We ran DFT-PBEsol on the band of the bend of GeH bonded to three Si (2 modes per cell) at the reacting site after the step SiH3CH3(g) → SiH2CH3* + H* (at neighbouring atoms of two dimers in one row (bare Ge and bare Ge)) on clean Si(001)-2×1 (2.4 nm² cell) (remark: not checked against measurements; the product may have lower forms; rough, from few k-points) and found that its in-plane IR intensity per cell (x + y) is 410 km/mol.
When the reaction MeSO3H → O3SMe* + H* (by O-H scission, with the H going to the surface's N; MeSO3H = methanesulfonic acid) on clean TiN(100) surface (supercell area 1.16 nm², p$_{gas}$ = 10 Pa) is calculated with transition-state theory on optB88-vdW//r2SCAN+rVV10 (remark: r2SCAN+rVV10 missed its lab check on sticking probabilities; no saddle was found), the lg(r$_f$ / s⁻¹) per site, reverse reaction excluded, T = 250 °C is 4.4.
When the solution-phase reaction CH$_3$C(O)OOH + GeH$_2$(SiH$_3$)$_2$ → CH$_3$COOH + GeH(OH)(SiH$_3$)$_2$ (solvent: water) (solutes in molecular (undissociated) form, 1 M in pure water, implicit solvation only) is calculated with ωB97M-V/C-PCM//B3LYP-D4 (remark: checked against only a few measurements), the free-energy change ΔG from reactants to products at 25 °C is -340.7 kJ/mol.
We ran DFT (r2SCAN) on 3C-SiC (space group F-43m) doped with 3.0×10²¹ cm⁻³ P occupying 6.25% of the C sites (periodic neutral impurities, r2SCAN lattice of the undoped host) (remark: not checked against measurements) and found that its ⟨Δa/a⟩ expected on full cell relaxation is 1.190 %, its linear lattice strain per unit dopant concentration is 3.94 Å^3 and its calculated change in E$_g$ due only to the lattice strain from the dopants is 0.023 eV.
When H2O adsorbed on bare Ni(100) (coverage 1.04 per nm², intact) is calculated with r2SCAN+rVV10, the net charge of the adsorbed species by Bader partitioning is 0.02 e, the ΔΦ is -0.94 eV and the adsorbate magnetic moment, Hirshfeld spin analysis, magnitude is 0.02 Bohr magnetons.
We ran HSE06 ΔSCF on r2SCAN+rVV10 geometries on an O atom (in C6H18HfN3OZn; bonded to Hf and Zn; accepting an H bond from O) of the adsorbed product of the step Zn-O-H* + Hf(NMe2)4 → Zn-O-Hf(NMe2)3* + HNMe2 (earlier: ZnMe2 binds at O-H and loses Me as CH4, then H2O replaces the grafted group's Me with OH, releasing CH4) on (101) surface of α-cristobalite SiO$_2$ with a single-silanol density of 4.9 nm⁻² (at a coverage of 0.61/nm²) (remark: its lab check passed, but had no case like this; the product may have lower forms) and found that its O 1s BE (vs. E$_{vac}$ of the adsorbate-free surface, one-point calibration to experiment) is 535.49 eV and its O 1s relative binding energy (substrate line set to zero) is -2.46 eV.
When C substitutional at the Se site of freestanding single-layer 1T-ZrSe$_2$ is calculated with hybrid DFT (HSE06) (remark: depends on the cell's size; such values missed their lab check), the ε(2+/0) − E$_v$ is 0.20 eV, the E$_c$ − ε(2+/0) is 1.00 eV, the ε(+2/0) − E$_{vac}$ is -5.98 eV, the ε(0/2−) − E$_v$ is 0.52 eV, the E$_c$ − ε(0/2−) is 0.68 eV and the ε(0/-2) − E$_{vac}$ is -5.66 eV.
We ran LAK on r2SCAN geometries on a Ga atom (with a share of the trapped electrons; neighbours O at 1.85, 2.01 and 2.08 Å; nearest metal Zn at 2.57 Å; 1.59 Å from the defect) at an O vacancy holding one H (charge -1; as H on metal; the missing O was bonded to 1 In, 1 Ga and 1 Zn; nearest metals Zn at 1.5 Å, Ga at 1.6 Å, In at 2.4 Å, Ga at 3.1 Å and Zn at 3.3 Å) in amorphous indium gallium zinc oxide with an atomic ratio of In:Ga:Zn = 1:3:2 (remark: such values missed their lab check; a learned potential made the glass; the structure isn't a minimum in HSE06; metals trap two of the electrons, and in HSE06 such forms are almost never as stable as charge +1) and found that its ⁷¹Ga C_Q is -30.3 MHz and its asymmetry parameter η of the electric field gradient tensor is 0.58.
When the aqueous cleavage of the Si-O bond of Si(OH)2F-OSiH3 (a cluster model of SiO2) by water (helped by HF) (3 further explicit waters, etchant at 1 mol/L, associative path) is calculated with ωB97M-V/SMD//B3LYP-D4 (remark: this method missed its lab check), the Gibbs free energy barrier at 25 °C (largest rise from the reactants or any preceding minimum) is 67.1 kJ/mol, the log₁₀(k$_{TST}$/s⁻¹) per bond (25 °C, [etchant] = 1 M) is 1.0 and the decimal logarithm of the second-order Eyring rate coefficient per bond in dm³ mol⁻¹ s⁻¹ at 25 °C and infinite dilution is 1.0.
We ran harmonic transition-state theory on r2SCAN+rVV10//rev-vdW-DF2 on loss of one H atom from adsorbed CH$_3$C(CH)N to the surface, forming CH$_2$C(CH)N* and H*, on Si-terminated CoSi$_2$(111) (remark: the same calculation in rev-vdW-DF2 missed its lab check on barriers) and found that its log10 k$_{fwd}$ (s⁻¹) at 200 °C is 1.5, its log10 k$_{fwd}$ (s⁻¹) at 300 °C is 3.4, its log10 k$_{fwd}$ (s⁻¹) at 400 °C is 4.7 and its log10 of the site-normalized backward rate constant in s⁻¹ at unit coverages, 300 °C is 6.1.
We ran DFT (r2SCAN) on amorphous silicon oxycarbide with 9% C and without H, containing one interstitial Li atom (q = +1, cell-to-cell mean) (remark: the glass is a bond-switching model) and found that its Bader net charge q$_B$ of Li at the initial site of the migration path is 0.92 e, its initial-state total magnetic moment for migration is 0 Bohr magnetons, its d$_{min}$(Li–X), X = any atom, migration initial state is 1.93 Å and its deformation energy of the glass, initial site of the hop is 0.55 eV.
We ran HSE06 on r2SCAN geometries on a Ga atom (bonded to 4 O at 1.82 to 1.91 Å) in low-density a-InGaZnO$_4$ model with ρ = 5.24 g·cm⁻³ (melt-quench model no. 2, without defects) (remark: such values missed their lab check; a learned potential made the glass) and found that its ⁷¹Ga C_Q is 16.9 MHz.
We ran r2SCAN+rVV10 on one Ar atom on free-standing monolayer h-BN with a six-atom hole (one ring) whose 6 rim atoms each carry one H (at the vdW adsorption minimum) and found that its guest–midplane distance is 2.60 Å, its lateral dist. to defect center is 0.26 Å, its Ar Bader charge is 0.00 e, its shortest guest–sheet Ar–H distance is 3.19 Å, its max. atomic displacement (sheet) is 0.21 Å and its net spin magnetisation is 0.00 Bohr magnetons.
We ran r2SCAN+rVV10 on polar o-Hf$_{0.5}$Zr$_{0.5}$O$_2$ co-doped on the cation sublattice with In (12.5%) and Ta (12.5%) (stress-free, single Hf$_{12}$Zr$_{12}$In$_4$Ta$_4$O$_{64}$ special quasirandom structure, lowest-barrier path found without constraints for polarization reversal in 32 formula units) and found that its V/N$_{cation}$ at the transition state is 33.55 Å^3 and its calculated energy gap (at the transition state) is 4.2 eV.
When the gas-phase reaction Ru(EtCp)Et(CO)2 → Ru(EtCp)H(CO)2 + C2H4 is calculated with r2SCAN-D4//PBE0-D3(BJ) (remark: not checked against measurements), the heat of reaction at 298 K (ΔH, negative if exothermic) is 67.8 kJ/mol.
We ran PBEsol + a wind-force scattering model on the vacancy-mediated jump of one Zn solute atom into an adjacent vacant Ru site in Ru (P6$_3$/mmc, hexagonal) (d = 2.7 Å, Δ(x, y, z) = (1, 1, 0) in fractional coordinates) (remark: the same calculation in r2SCAN missed its lab check; its sign is often wrong in transition metals) and found that its wind effective valence times resistivity, K, with the current parallel to the atomic jump (negative sign for a wind force along the electron flow) is 36 μΩ-cm.